{"compound": "Al2O3 (amorphous, 7.2 surface OH per nm²)", "system": "surface Al atom (bonded to 5 O, and to N of the adsorbate; 1.9 Å below the adsorbate-free surface's top heavy atom) beside intact adsorbed EtNH2, coverage 0.90 per nm²", "method": "PBEsol ΔSCF on r²SCAN+rVV10 geometries", "remark": "one small patch, and a learned potential made the glass; the surface is metastable, as it has a lower form; its calibration, in a metal, may not carry over", "Al 2p3/2 core-level binding energy (CLBE, from the surface's pre-adsorption vacuum level, aligned to one measured peak) [eV]": 79.41}
{"compound": "protonolysis reaction Mo(CH2CHCH2)4(g) + HCOOH(g) → Mo(CH2CHCH2)3(HCOO)(g) + CH3CHCH2(g)", "method": "r²SCAN-D4//ωB97X-D3(BJ)", "remark": "the same calculation in ωB97M-V missed its lab check on activation energies; part of the path wasn't followed, so the barrier may be higher", "activation enthalpy at 298 K relative to the separated reactants on the singlet surface [kJ/mol]": 80.1}
{"compound": "amorphous In-Ga-Zn oxide (In:Ga:Zn = 1:1:2)", "system": "Zn atom (bonded to 4 O; 3.10 Å from the defect) at an O vacancy holding one H (charge -1; as H on metal; the missing O was bonded to 1 In and 3 Zn; nearest metals Zn at 1.7 Å, In at 1.8 Å, Zn at 2.2 Å, Zn at 2.5 Å and Zn at 3.5 Å)", "method": "LAK on r²SCAN geometries", "remark": "such values missed their lab check; a learned potential made the glass; it may ionize in a larger cell; metals trap two of the electrons, and in HSE06 such forms are almost never as stable as charge +1", "⁶⁷Zn NMR quadrupolar coupling parameter C_Q [MHz]": -21.2}
{"compound": "bare AlN(10-10)", "system": "ordered monolayer of the thiol C11H22S (R-SH → RS* + H*, R = undec-10-enyl, H* on a surface anion)", "method": "BEEF-vdW on rev-vdW-DF2 geometries", "remark": "not checked against measurements; a small difference, which magnifies errors", "reaction energy ΔEr per molecule inserted into the monolayer (from 2.59 to 3.24 molecules/nm², negative if downhill) [eV]": -3.7, "reaction energy ΔEr per molecule inserted into the monolayer (from 3.24 to 4.32 molecules/nm², negative if downhill) [eV]": -3.0}
{"compound": "near-surface F out-diffusion in Ru(10-10)", "system": "1.4 F atoms/nm², from its most stable site 2.15 to 4.3 Å deep to that up to 2.15 Å deep", "method": "BEEF-vdW on rescaled rev-vdW-DF2 geometries", "remark": "not checked against measurements", "zero-point-exclusive overall barrier height [eV]": 0.85}
{"compound": "Si0.5Ge0.5(100)-(2×1) with its dimer atoms each bearing one Cl", "system": "etch step (*Si)SiCl3 + Cl(g) → *Si• + SiCl4(g) (Cl• breaking the last Si-Si back bond; once the site has reacted with 2 Cl2), at a site where one Si atom starts bonded to Cl at 2.05, Cl at 2.06, Cl at 2.06, Si at 2.46 Å, 1.22 nm² cell", "method": "transition-state theory on HSE06-D3(BJ)//r²SCAN+rVV10", "remark": "this method missed its lab check on barriers; includes the strain of a crowded layer; one random arrangement of the alloy; semilocal DFT tends to lower or remove radicals' barriers", "base-10 logarithm of the forward rate constant in s⁻¹ at 25 °C, with the adsorbed state as the initial state": 3.1, "base-10 logarithm of the forward rate constant in s⁻¹ at 250 °C, with the adsorbed state as the initial state": 7.0, "base-10 logarithm of the forward rate constant in s⁻¹ at 600 °C, with the adsorbed state as the initial state": 9.1}
{"compound": "a-InGaZnO4 obtained at a quenching rate of 3 K ps⁻¹", "system": "O atom (bonded to 1 Ga and 2 Zn; to 1 Ga and 3 Zn without the defect; 2.46 Å from the defect) at an O vacancy (charge 0; the missing O was bonded to 2 In and 2 Zn; nearest metals In at 1.9 Å, In at 1.9 Å, Zn at 2.2 Å, Zn at 2.3 Å and Ga at 3.4 Å)", "method": "HSE06 on r²SCAN geometries", "remark": "such values missed their lab check; a learned potential made the glass", "C_Q(¹⁷O) [MHz]": 5.36}
{"compound": "4H-SiC", "space_group": "P63mc", "system": "vanadium (V, which isn't a vacancy) on Si's site next to interstitial F, 4H polytype, charge -1, spin 1/2, on the hexagonal site of Si, about Cs symmetry, nucleus: F with 2 Si at 1.87 to 1.88 Å and 1 V at 1.89 Å, part of the defect, 1.89 Å from the atom with the most spin", "method": "PBEsol on HSE06 geometries", "remark": "a mean over unlike nuclei or directions", "local spin population from Voronoi analysis [electrons]": 0.015}